B3LYP-D4/C-PCM gives the first intermediate in the aqueous cleavage of the B-O bond of B(OH)2-OSi(OH)3 (a cluster model of borosilicate glass) by HCl (3 further explicit waters, etchant at 1 mol/L, its parts already together, associative path; at this point: adduct) a B–O distance to the leaving group of 1.429 angstrom, a boron–chlorine distance in the new bond of 2.014 angstrom and an angle θ between the newly formed bond and the bond to the leaving group (LG) of 106 degrees. B3LYP-D4/C-PCM gives the second transition state in the aqueous cleavage of the B-O bond of B(OH)2-OSi(OH)3 (a cluster model of borosilicate glass) by acetic acid (3 further explicit waters, etchant at 1 mol/L, associative path; at this point: H transfer) a B–O distance to the leaving group of 1.561 angstrom and an imaginary frequency (absolute value) of 320 1/cm. ωB97X-D3(BJ) gives gaseous B(OiPr)2 (name: diisopropoxoboron) a distance between the central B atom and a coordinating O atom of 1.346 angstrom and a θ_O-B-O of 121 degrees. B3LYP-D4/C-PCM predicts that the second intermediate in the aqueous cleavage of the B-O bond of B(OH)2-OSi(OH)3 (a cluster model of borosilicate glass) by acid hydrolysis with H3O⁺ (3 further explicit waters, etchant at 1 mol/L, associative path; at this point: adduct) has a B–O distance to the leaving group of 1.550 angstrom. B3LYP-D4/C-PCM gives the intermediate in the aqueous cleavage of the B-O bond of B(OH)2-OSi(OH)3 (a cluster model of borosilicate glass) by acid hydrolysis with H3O⁺ (no further explicit waters, etchant at 1 mol/L, associative path; at this point: adduct) a B–O distance to the leaving group of 1.690 angstrom. B3LYP-D4/C-PCM predicts that the second transition state in the aqueous cleavage of the B-O bond of B(OH)2-OSi(OH)3 (a cluster model of borosilicate glass) by H3PO4 with H3O⁺ (3 further explicit waters, etchant at 1 mol/L, its parts already together, associative path; at this point: H transfer) has a B–O distance to the leaving group of 1.526 angstrom and an imaginary frequency (absolute value) of 658 1/cm. B3LYP-D4/C-PCM predicts that the second transition state in the aqueous cleavage of the B-O bond of B(OH)2-OSi(OH)3 (a cluster model of borosilicate glass) by H3PO4 (2 further explicit waters, etchant at 1 mol/L, associative path; at this point: H transfer) has a B–O distance to the leaving group of 1.539 angstrom and an imaginary frequency (absolute value) of 450 1/cm. B3LYP-D4/C-PCM predicts that the first transition state in the aqueous cleavage of the B-O bond of B(OH)2-OSi(OH)3 (a cluster model of borosilicate glass) by H3PO4 with H3O⁺ (3 further explicit waters, etchant at 1 mol/L, its parts already together, associative path; at this point: B-O forms) has a B–O distance to the leaving group of 1.419 angstrom, an imaginary frequency (absolute value) of 158 1/cm, an interatomic distance r(B-O) for the developing bond of 1.810 angstrom and an angle between the forming bond and the leaving-group bond of 103 degrees. B3LYP-D4/C-PCM gives the second intermediate in the aqueous cleavage of the B-O bond of B(OH)2-OSi(OH)3 (a cluster model of borosilicate glass) by HF2⁻ (3 further explicit waters, etchant at 1 mol/L, associative path; at this point: adduct) a B–O distance to the leaving group of 1.457 angstrom, a boron–fluorine distance in the new bond of 1.442 angstrom and an angle θ between the newly formed bond and the bond to the leaving group (LG) of 109 degrees. B3LYP-D4/C-PCM gives the third transition state in the aqueous cleavage of the B-O bond of B(OH)2-OSi(OH)3 (a cluster model of borosilicate glass) by water (helped by ethylenediamine) (3 further explicit waters, etchant at 1 mol/L, associative path; at this point: B-O breaks) a B–O distance to the leaving group of 2.132 angstrom and an imaginary frequency (absolute value) of 175 1/cm. B3LYP-D4/C-PCM predicts that the second activated complex formed as water breaks the B–O bond of B(OH)2-OB(OH)2 (a cluster mimicking B2O3) with the help of H3PO4 in an aqueous medium (3 further explicit waters, etchant at 1 mol/L, associative path; at this point: B-O breaks and 2 H transfers) has a B–O distance to the leaving group of 1.576 angstrom and an imaginary frequency (absolute value) of 683 1/cm. B3LYP-D4/C-PCM gives the first transition state in the aqueous cleavage of the B-O bond of B(OH)2-OSi(OH)3 (a cluster model of borosilicate glass) by H3PO4 (2 further explicit waters, etchant at 1 mol/L, associative path; at this point: B-O forms) a B–O distance to the leaving group of 1.409 angstrom, an imaginary frequency (absolute value) of 203 1/cm, an interatomic distance r(B-O) for the developing bond of 1.947 angstrom and an angle between the forming bond and the leaving-group bond of 98 degrees. B3LYP-D4/C-PCM gives the intermediate in the aqueous cleavage of the B-O bond of [B(OH)3-OSiH3]⁻ (a cluster model of borosilicate glass) by HF with H3O⁺ (3 further explicit waters, etchant at 1 mol/L, its parts already together, dissociative path; at this point: with the bond broken and nothing in its place) a B–O distance to the leaving group of 3.514 angstrom. B3LYP-D4/C-PCM gives the intermediate in the aqueous cleavage of the B-O bond of B(OH)2-OSi(OH)3 (a cluster model of borosilicate glass) by OH⁻ with N(CH3)4⁺ (3 further explicit waters, etchant at 1 mol/L, its parts already together, associative path; at this point: adduct) a B–O distance to the leaving group of 1.466 angstrom. B3LYP-D4/C-PCM predicts that the second intermediate in the aqueous cleavage of the B-O bond of BF2-OSi(OH)3 (a cluster model of borosilicate glass) by HF with H3O⁺ (3 further explicit waters, etchant at 1 mol/L, its parts already together, associative path; at this point: adduct) has a B–O distance to the leaving group of 1.531 angstrom. B3LYP-D4/C-PCM gives the first transition state in the aqueous cleavage of the B-O bond of B(OH)2-OSi(OH)3 (a cluster model of borosilicate glass) by H2O2 (keeping its O-O bond) (3 further explicit waters, etchant at 1 mol/L, associative path; at this point: B-O forms and H transfer) a B–O distance to the leaving group of 1.437 angstrom, an imaginary frequency (absolute value) of 500 1/cm, an interatomic distance r(B-O) for the developing bond of 1.622 angstrom and an angle between the forming bond and the leaving-group bond of 108 degrees.